Task: estimate the SCAN result for TiWRu2 (P4/mmm).
Answer: average volume per atom 14 A^3/atom